Computed values

Formula & Space group & Case & Method & Remark & Result \\
\hline
Cl₄ErH₂Pr & P6̄m2, No. 187 & point defect Zr_{Er} & r2SCAN+rVV10 with HSE06 band edges & - & number of unpaired spins in the +1 charge state (4f electrons not counted) 0.00; number of unpaired spins in the 0 charge state (4f electrons not counted) 1 \\
ErH₂K₃O₁₀Si₃ & Pnma, No. 62 & point defect Zr_{Er} & r2SCAN with HSE06 band edges & further charges may be stable & number of unpaired spins in the +1 charge state (4f electrons not counted) 0.00; number of unpaired spins in the 0 charge state (4f electrons not counted) 1 \\
NaO₂Pr & I4₁/amd, No. 141 & point defect Pr_{Na} & r2SCAN with HSE06 band edges & further charges may be stable & number of unpaired spins in the +2 charge state (4f electrons not counted) 0.00; number of unpaired spins in the +1 charge state (4f electrons not counted) 1 \\
CsErZnSe3 & Cmcm & Er on Cs's site & r2SCAN+rVV10 with HSE06 band edges & - & number of unpaired spins in the +2 charge state (4f electrons not counted) 0.00; number of unpaired spins in the 0 charge state (4f electrons not counted) 0.00; number of unpaired spins in the -1 charge state (4f electrons not counted) 1; number of unpaired spins in the -2 charge state (4f electrons not counted) 0.00 \\